Simulation summary

Task: estimate the r2SCAN + SOC result for electrons as charge carriers in monoclinic BaBiO$_3$ (C2/m) (remark: The undoped crystal's own electrons and holes change the coefficient by 10 μV/K or more up to 10¹⁸ per cm³ at 300 K, up to 10¹⁹ at 600 K and up to 10²⁰ at 900 K, and the second set's often at heavier doping and lower temperature too. Those values hang on the gap, and on giving electrons and holes the same relaxation time. r2SCAN usually makes a gap too narrow. HSE06 gives these bands a gap of 0.59 eV).
Answer: Seebeck coefficient at 900 K (doping 1e+18 per cm³) -60 μV/K, Seebeck coefficient at 900 K (doping 1e+19 per cm³) -89 μV/K, Seebeck coefficient at 900 K (doping 1e+20 per cm³) -165 μV/K and Seebeck coefficient at 900 K (doping 1e+21 per cm³) -70 μV/K

Task: estimate the HSE06 + SOC result for p-type carriers in Cd$_3$SiO$_5$ (P4/nmm).
Answer: Seebeck coefficient at 900 K (doping 1e+18 per cm³) 837 μV/K, Seebeck coefficient at 900 K (doping 1e+19 per cm³) 639 μV/K, Seebeck coefficient at 900 K (doping 1e+20 per cm³) 441 μV/K and Seebeck coefficient at 900 K (doping 1e+21 per cm³) 248 μV/K

Task: estimate the r2SCAN + SOC result for electrons as charge carriers in strontium indium aluminum sulfide Sr$_2$InAlS$_5$ (Cmc2$_1$).
Answer: Seebeck coefficient at 900 K (doping 1e+18 per cm³) -652 μV/K, Seebeck coefficient at 900 K (doping 1e+19 per cm³) -456 μV/K, Seebeck coefficient at 900 K (doping 1e+20 per cm³) -273 μV/K and Seebeck coefficient at 900 K (doping 1e+21 per cm³) -124 μV/K

Q: What does r2SCAN + SOC give for electrons as charge carriers in cesium dysprosium sulfide CsDyS$_2$ (P6$_3$/mmc)?
A: The Seebeck coefficient at 900 K (doping 1e+18 per cm³) is -656 μV/K, the Seebeck coefficient at 900 K (doping 1e+19 per cm³) is -458 μV/K, the Seebeck coefficient at 900 K (doping 1e+20 per cm³) is -263 μV/K and the Seebeck coefficient at 900 K (doping 1e+21 per cm³) is -96 μV/K.

Task: estimate the r2SCAN + SOC result for electrons as charge carriers in chalcopyrite AgGaSe$_2$ (I$\bar{4}$2d).
Answer: Seebeck coefficient at 900 K (doping 1e+18 per cm³) -349 μV/K, Seebeck coefficient at 900 K (doping 1e+19 per cm³) -176 μV/K and Seebeck coefficient at 900 K (doping 1e+20 per cm³) -63 μV/K

Task: estimate the r2SCAN + SOC result for p-type carriers in Ruddlesden–Popper NaPrTiO$_4$.
Answer: Seebeck coefficient at 900 K (doping 1e+18 per cm³) 875 μV/K, Seebeck coefficient at 900 K (doping 1e+19 per cm³) 677 μV/K, Seebeck coefficient at 900 K (doping 1e+20 per cm³) 478 μV/K and Seebeck coefficient at 900 K (doping 1e+21 per cm³) 281 μV/K

Q: What does HSE06 + SOC give for p-type carriers in strontium magnesium silicide SrMg$_3$Si$_2$ (C2/m)?
A: The Seebeck coefficient at 900 K (doping 1e+18 per cm³) is 39 μV/K, the Seebeck coefficient at 900 K (doping 1e+19 per cm³) is 38 μV/K, the Seebeck coefficient at 900 K (doping 1e+20 per cm³) is 37 μV/K and the Seebeck coefficient at 900 K (doping 1e+21 per cm³) is 24 μV/K.

Q: What does r2SCAN + SOC give for holes in LuAgSi (P-62m) (remark: The undoped crystal's own electrons and holes change the coefficient by 10 μV/K or more up to 10²¹ per cm³ at 300 K, up to 10²¹ at 600 K and up to 10²¹ at 900 K, and the second set's often at heavier doping and lower temperature too. Those values, of which some even have their sign reversed, hang on the overlap, and on giving electrons and holes the same relaxation time. r2SCAN can close a real gap. HSE06 gives these bands no gap)?
A: The Seebeck coefficient at 900 K (doping 1e+18 per cm³) is -3 μV/K, the Seebeck coefficient at 900 K (doping 1e+19 per cm³) is -2 μV/K, the Seebeck coefficient at 900 K (doping 1e+20 per cm³) is 2 μV/K and the Seebeck coefficient at 900 K (doping 1e+21 per cm³) is 45 μV/K.